Ba2CoAgN (space group P4/mmm) / LAK (remark: doubtful: it includes the strain energy of another functional's geometry) / ΔHf -0.24 eV per atom
HfSn3S5Te3 (space group P3m1) / mBEEF (remark: doubtful: it includes the strain energy of another functional's geometry) / ΔHf -0.49 eV per atom
LaCrH6 (space group R-3m) / DFT (PBEsol) (remark: not the ground state) / ΔHf -0.22 eV per atom
Ga2AlNSb2 (space group P3m1) / hybrid DFT (HSE06) (remark: doubtful: it includes the strain energy of another functional's geometry) / ΔHf 0.11 eV per atom
RhCuAl4 (space group C2/m) / DFT (r2SCAN) / ΔHf -0.44 eV per atom
Ru3Ga2B2 (space group Cmmm) / DFT-LDA (remark: doubtful: it includes the strain energy of another functional's geometry) / ΔHf -0.24 eV per atom
FeCoMn (space group Pnma) / DFT (r2SCAN) / ΔHf 0.46 eV per atom
MgZn5SiO8 (space group Immm) / DFT (r2SCAN) / ΔHf -2.03 eV per atom
NaMgBiI6 (space group P312) / SevenNet-l3i5+D3(BJ) (machine-learned potential) / ΔHf -1.11 eV per atom
Pb2SnSiSb4 (space group I-4) / MS0 / ΔHf 0.19 eV per atom
TiCo3Al5 (space group Imm2) / SevenNet-l3i5 (machine-learned potential) (remark: doubtful: it relaxed to a cell whose proportions differ from the given one's by over 8%) / ΔHf -0.34 eV per atom
ULa2O6 (space group P-3m1) / MS0 / ΔHf -3.53 eV per atom